Calculated properties

Calculations on CHNH* dissociation into CH* and NH* on Ru(10-15) with RPBE//rev-vdW-DF2 (remark: not checked against measurements) yield a ΔE_rxn (species adsorbed separately) of -0.61 eV.